Simulation summary

ecandrewsite (ZnTiO3), +2.25% axial strain in the [0001] direction by MS-B86bl → computed direct gap Eg,dir 3.300 eV [experimental value: unstrained ZnTiO3 (R-3): band gap = 3.1 eV]
ordered CdSn0.5Ge0.5P2 (I-4), biaxially strained by +2.4% in the (100) plane by DD-RSH-CAM+SOC → computed direct gap Eg,dir 1.128 eV
MgZn2S3 (Cmc21) by DFT-PBEsol → computed direct gap Eg,dir 2.451 eV
ordered Sr0.5Ca0.5S (R-3m) by AM05 → computed direct gap Eg,dir 2.988 eV
In3GaAl2N6 (P3m1), biaxially strained by +2.4% in the (0001) plane by DD-r²SCANH → computed direct gap Eg,dir 1.998 eV
BeCdGe2P4 (I-4) by MS0 → computed direct gap Eg,dir 1.813 eV
ordered AuGaS1.5Se0.5 (C2), constrained to the Ag2Ga2S3Se lattice by DFT-HSE06 → computed direct gap Eg,dir 2.123 eV
Ca6ZrSe8 (Fm-3m), biaxially strained by +2.4% in the (111) plane by r²SCAN+D3(BJ)-ATM → computed direct gap Eg,dir 1.948 eV
Sc2O3 (Immm), constrained to the Ti2O3 lattice by DFT-PBEsol → computed direct gap Eg,dir 3.075 eV [experimental value: unstrained Sc2O3 (cubic, Ia-3): band gap = 6.0 eV]
ordered In0.25Al0.75P0.75Sb0.25 (P3m1) by r²SCAN+rVV10 → computed direct gap Eg,dir 0.779 eV
Be3HgTe4 (P-43m), biaxially strained by -1.5% in the (110) plane by DFT-r2SCAN → computed direct gap Eg,dir 1.205 eV
CaZn3O4 (R3m) by DFT-HSE06 → computed direct gap Eg,dir 2.674 eV